Calculations on SrCaAlTaO6 (space group R3) with DFT (r2SCAN) yield a net spin moment of 0.0 μB per atom. With r²SCAN+rVV10, we obtain for SrSnF4 (space group Pcca, no. 54) an average volume per atom of 16 A^3/atom. Calculations on Li5Be2Mo8Si12B2N32 (space group C2/m, no. 12) with r²SCAN+rVV10 yield a heat of formation of -1.1 eV atom⁻¹. Calculations on LaAc2GaN3 (space group P21) with DFT (r2SCAN) yield a net spin moment of 0.0 μB per atom. With r²SCAN+rVV10, we obtain for the (105) surface of AcSi2 (space group I41/amd) an E_vac − E_F of 3.5 eV. Calculations on BaSrCaH4Cl2 (space group P4/nmm, no. 129) with r²SCAN+U ΔSCF, scaled to measurement yield an estimated energy of the first Ce³⁺ 4f–5d absorption band of 1.76 eV. Calculations on RbBa7Sc4Nb4O24 (space group P-4m2) with DFT (r2SCAN) yield a density of 5.88 g/cm3, a decomposition energy (negative if stable) of 24 meV/atom, an atomisation energy per atom of 6.42 eV atom⁻¹ and a DOS at the Fermi level of 0.29 per eV per atom. Calculations on the (0001) facet of Bi2MgTe4 (space group R-3m, no. 166) with r²SCAN+rVV10 yield an ionization potential of 5.4 eV. Calculations on M-neodymium orthotantalate with hybrid DFT (HSE06) (remark: 4f levels left out) yield a calculated bandgap of 5.7 eV. With hybrid DFT (HSE06), we obtain for Mg3Ga3N5 (space group P2/m, no. 10) a net spin moment of 0.0 μB per atom. With DFT-PBEsol, we obtain for Ca12Si3O16(OH)4 (space group P-4, no. 81) a calculated bandgap of 4.1 eV. Calculations on the (20-1) facet of La2PdGe (space group P2_1/m, no. 11) with DFT (r2SCAN) yield a surface energy per unit area of 0.9 J/m2. With r²SCAN+rVV10, we obtain for the (190) facet of Mg4In5 (space group Cmmm, no. 65) an E_vac − E_F of 3.9 eV. Calculations on Y2Bi12PtRuO24 (space group P-1, no. 2) with DFT (r2SCAN) yield a shear modulus G of 28 GPa and a tensile modulus of 73 GPa. Calculations on fluorite-type magnesium difluoride with hybrid DFT (HSE06) yield a calculated E_g^dir of 9.42 eV. Experiment gives MgF2 (P42/mnm) an optical gap of 11.8 eV (single crystal, approximate one-photon absorption edge). With hybrid DFT (HSE06), we obtain for Si8O17 (space group Pmm2, no. 25) a calculated E_g^dir of 3.20 eV. With DFT (r2SCAN), we obtain for Cu7Ge2 (space group C2/m, no. 12) a net spin moment of 0.0 μB per atom. Calculations on RePt (space group Pmma, no. 51) with DFT (r2SCAN) yield an average volume per atom of 15 A^3/atom. With r²SCAN+rVV10, we obtain for Sr3Ag5 (space group R-3m, no. 166) an average volume per atom of 28 A^3/atom. Calculations on RbHfAsS (space group P2_1/m, no. 11) (start: r²SCAN) with GW (G0W0 from r²SCAN) yield a calculated bandgap of 1.1 eV. Calculations on GeAs (space group I41/a) with DFT (r2SCAN) yield a net spin moment of 0.0 μB per atom. With DFT (r2SCAN), we obtain for Cu2FeGaO4 (space group P2/m, no. 10) a highest magnetic moment on any atom of 3.89 Bohr magnetons, a μ_0M of 0.00 T and a magnetic energy difference ΔE = E_other − E_FM (lowest-energy other order) of -15 meV per magnetic atom. Calculations on K2SbAsF10 (space group P1, no. 1) with r²SCAN+rVV10 yield a K_0 of 22 GPa. With r²SCAN+rVV10, we obtain for NaBa2PI2 (space group P-3m1) a heat of formation of -1.6 eV atom⁻¹.